compound	experiment	functional	remark	result
α-Ga2O3(0001) covered by Nb2AlC	-	r2SCAN meta-GGA	-	interface energy -2.21 J/m²
diamond(111) covered by PdSn	-	r2SCAN with HSE06 band edges	this method failed its lab check	electron barrier 4.12 eV; hole barrier 1.18 eV
crystalline Rh/a-HfO2 interface, with 7 interfacial O atoms per nm²	-	r2SCAN meta-GGA	a learned potential made the glass	work function of the parted electrode 6.235 eV; unrelaxed work of separation 1.347 J/m²
Ta3Sn on AlN(000-1)	-	r2SCAN meta-GGA	-	interface energy 2.19 J/m²
Ga2AsSb with an a-TaO2.14N0.24 overlayer	-	r2SCAN meta-GGA	a learned potential made the glass; this method failed its lab check	insulator density 7.272 g/cm³; insulator's optical permittivity 4.329
C(0001) (P63/mmc) deposited on Ca3GeO(110) (Imma)	-	r2SCAN+rVV10 with HSE06 band edges	this method failed a lab check: a barrier's change between two metals on one substrate	electron barrier 0.74 eV; hole barrier -0.13 eV
c-BN(001) covered by HfGa2	-	r2SCAN meta-GGA	-	interface energy 3.35 J/m²
Ir(100) (Fm-3m) deposited on GaN(11-20) (P63mc)	Ir on GaN: Schottky barrier for electrons 0.69 eV	r2SCAN+rVV10 with HSE06 band edges	this method failed a lab check: a barrier's change between two metals on one substrate	electron barrier 1.49 eV; hole barrier 1.71 eV
CuAlSe2(101) (I-42d) grown on Ba2HfS4(110) (I4/mmm)	-	r2SCAN+rVV10	-	work of separation 0.66 J/m²; shortest distance across 2.18 Å; interface dipole 0.27 eV
amorphous Nd0.5Zr0.5O1.5N0.17 on GaN	-	r2SCAN meta-GGA	a learned potential made the glass	insulator density 6.004 g/cm³; insulator's optical permittivity 4.510
Si0.75Ge0.15625Sn0.09375/Si on Si(001)	-	HSE06 + spin-orbit coupling	-	electron barrier from the first layer into the second -0.017 eV; hole barrier from the first layer into the second 0.543 eV; theoretical first layer's gap 0.597 eV; theoretical second layer's gap 1.123 eV
Ti2InN(0001) (P63/mmc) grown on AgAlS2(110) (I-42d)	-	r2SCAN+rVV10	this method failed a lab check: work of separation	work of separation 2.75 J/m²
monolayer GaS on a Cu(111) electrode	-	r2SCAN+rVV10	-	unrelaxed work of separation 0.577 J/m²; spacing 2.434 Å; work function of the contact 5.049 eV; change of vacuum level on adding the sheet -0.953 eV
Co dissolved in Cu	-	r2SCAN meta-GGA	-	slope of the stacking-fault energy 5.640 mJ/m² per at.%; stacking-fault energy of the pure metal 51.074 mJ/m²; volume added per dissolved atom 0.419 Å³
InP with an a-Al0.6Si0.4O1.03N0.44 overlayer	-	r2SCAN with hybrid band edges	a learned potential made the glass; this method failed its lab check	electron barrier 3.11 eV; hole barrier 1.859 eV
ZnSnAs2(110) (I-42d)/CdGeAs2(110) (I-42d) heterostructure	-	r2SCAN+rVV10 with HSE06 band edges	not checked against measurements	valence offset (film less substrate) 0.02 eV; conduction offset (film less substrate) 0.21 eV